HSE06 hybrid DFT predicts that substitutional Ti on the Hf site neighboring substitutional P on the Si site (Ti_Hf–P_Si) in HfSiO4 (I4_1/amd, #141) (minimum-energy configuration at every charge state) (remark: not checked against measurements) has a relaxation volume (charge +1, Fermi level at the valence band top) of -8.7 Å³, a relaxation volume (charge +1, Fermi level at the conduction band bottom) of -4.8 Å³, a slope of the formation energy with tensile biaxial strain in the (001) plane (charge +1, Fermi level at the valence band top) of 175 meV/%, a slope of the formation energy with tensile strain under uniaxial stress along [100] (charge +1, Fermi level at the valence band top, minimum over orientations) of 80 meV/% and a slope of the formation energy with tensile strain under uniaxial stress along [100] (charge +1, Fermi level at the valence band top, maximum over orientations) of 86 meV/%.